LAK on r2SCAN geometries run on low-density non-crystalline InGaZnO4 (mass density 5.24 g/cm³), In atom (neighbours O at 2.06, 2.10, 2.14, 2.24, 2.51 and 2.54 Å; nearest metal Zn at 3.13 Å; 4.77 Å from the defect) at an O vacancy (charge +1; the missing O was bonded to 2 Ga and 1 Zn; nearest metals Zn at 1.8 Å, Ga at 1.8 Å, Ga at 2.8 Å, Ga at 3.7 Å and In at 3.9 Å) (remark: a learned potential made the glass; this form is never the stable one in HSE06) finished: s-orbital spin population in the atom's PAW sphere = 0.003 electrons, p-orbital spin population in the atom's PAW sphere = 0.001 electrons, d-projected spin population within the atomic PAW sphere = 0.001 electrons
optB88-vdW//r2SCAN+rVV10 run on bare ruthenium(0001), reaction HfCp(NMe2)3 → C11H22HfN3* + H* (by C-H scission; HfCp(NMe2)3 = (cyclopentadienyl)tris(dimethylamido)hafnium) at a full inhibitor layer of butanal (bound by butanal → C4H7O* + ½ H2; 3.8 per nm²), 1.57 nm² cell (remark: not checked against measurements; a product has no bond to the surface, and might desorb) finished: ΔE, separated reactants → adsorbed products = -0.42 eV
HSE06-D3(BJ)//r2SCAN+rVV10 with a ωB97M-V cluster correction run on α-cristobalite SiO2(101) with 4.9 single Si-OH groups per nm², reaction O-WF5* + ZnEt2 → O-WEtF4* + ZnEtF (ligand swap with a co-reactant; following O-H* + WF6 → O-WF5* + HF; the grafted W is bonded to one O of the surface), 1.63 nm² cell (remark: not checked against measurements) finished: reactant adsorption energy (negative if bound) = -0.74 eV, E_rxn (separated products vs. separated reactants) = 0.35 eV, reaction energy ΔE, separated reactants → adsorbed products (before desorption) = -1.35 eV, energy needed to release the adsorbed product into the gas phase = 1.70 eV
transition-state theory on r2SCAN+rVV10 run on a-HfO2 with a surface OH coverage of 6.7 per nm², reaction O-[C3H7Cl2Si]* + HfCp(NMe2)3 → O-Hf(C5H5)(NMe2)2* + [C3H7Cl2Si]NMe2 (HfCp(NMe2)3 = (cyclopentadienyl)tris(dimethylamido)hafnium) at a full inhibitor layer of trichloro(propyl)silane (bound by Si(nPr)Cl3 + H* → SiC3H7Cl2* + HCl; 2.5 per nm²), 1.19 nm² cell, gas at 10 Pa (remark: not checked against measurements; from a constrained structure, not a true saddle; one patch of a glass that a learned potential made; the final products' energy is unknown; with estimated vibrations) finished: log10 of the site-normalized net reaction rate in s⁻¹ at 150 °C, with competing channels neglected = -42.0, log10 of the site-normalized net reaction rate in s⁻¹ at 250 °C, with competing channels neglected = -35.3, log10 of the site-normalized net reaction rate in s⁻¹ at 350 °C, with competing channels neglected = -30.8